First-principles data

compound, symmetry, system, theory, remark, result
"hydroxylated monoclinic HfO₂(001), with 7.6 bridging OH per nm²", -, "etch step *Hf + *OH + HCl(g) → *Hf-Cl + H2O(g) (HCl turning OH into H2O), periodic surface cell, 1.06 nm² in area", rev-vdW-DF2//r2SCAN+rVV10, not checked against measurements, adsorption energy before reaction (negative if bound) -0.34 eV; reaction energy (from the separated reactants to the separated products) 0.08 eV
4H-carborundum, P6₃mc, "P-on-Si substitution paired with interstitial H, 4H polytype, charge +1, spin 1/2, on the hexagonal site of Si, about C3v symmetry, nucleus: Si with 4 C at 1.86 to 1.93 Å, 2.65 Å from the atom with the most spin, mean of 3 alike", DD-PBE0 on HSE06 geometries, this charge is never the stable one; the isotropic part lacks core polarization, isotropic ²⁹Si hyperfine coupling a -42.8 MHz; axial ²⁹Si hyperfine coupling b (A∥ = a + 2b) -1.14 MHz
InN (indium mononitride), -, Cu-on-In substitution, HSE06, an unsure finite-size correction; less sure for a partly filled d or f shell; this method missed its lab check, transition level above valence band (+2/0) 0.65 eV; transition level below conduction band (+2/0) 0.03 eV
Si at the Σ5 symmetric tilt grain boundary with [001] tilt axis and (310) GB plane in bcc Mo, -, one impurity atom per 0.78 nm², PBEsol, the same calculation in r2SCAN missed its lab check, segregation energy from a substitutional site in bulk Mo (negative if bound) (most stable site) -0.48 eV
"hydroxylated wurtzite ZnO(0001), with 5.6 bridging OH per nm²", -, "reaction O-H* + O-ZnEt* → (O)2Zn* + C2H6 (later ligand exchange; following O-H* + ZnEt2 → O-ZnEt* + C2H6; the grafted Zn is bonded to one O and one OH of the surface), 1.08 nm² cell", transition-state theory on HSE06-D3(BJ)//r2SCAN+rVV10, r2SCAN+rVV10 missed its lab check on barriers; may be largely strain; the polar slab has an unscreened field, log10 of the rate constant of crossing the barrier in s⁻¹ (100 °C) -7.7; log10 of the rate constant of crossing the barrier in s⁻¹ (200 °C) -3.6; log10 of the rate constant of crossing the barrier in s⁻¹ (300 °C) -0.9; log10 of the rate constant of crossing the barrier in s⁻¹ (400 °C) 1.0
NH₂ + O → NH + OH reaction with all species adsorbed on Co/Si-terminated CoSi(100), -, -, optB88-vdW//rev-vdW-DF2, not checked against measurements, reaction energy (each species adsorbed separately) 0.44 eV
monoclinic InGaZnO₄ (indium gallium zinc oxide), P2/m, "W-on-In substitution, cation-ordered model, 6-fold O-coordinated In site, mean neighbour distance 2.19 Å, spin moment 0 μB at charge +3 and 1 μB at charge +2", HISS, this method missed its lab check, transition level above valence band (+3/+2) 2.42 eV; transition level below conduction band (+3/+2) 1.63 eV
monoclinic AuAl, P2₁/m, "stoichiometric composition, β = 92°", PBEsol + transition-state theory with r2SCAN vibrations, the same calculation in r2SCAN missed its lab check on diffusion in compounds; a lower path may exist, Arrhenius activation energy at 300 °C of the net-transport (not tracer) diffusivity of Au (across (100)) 2.24 eV; log10 of the net-transport (not tracer) diffusivity of Au in cm²/s at 100 °C (across (100)) -31.0; log10 of the net-transport (not tracer) diffusivity of Au in cm²/s at 300 °C (across (100)) -20.5; log10 of the net-transport (not tracer) diffusivity of Au in cm²/s at 400 °C (across (100)) -17.5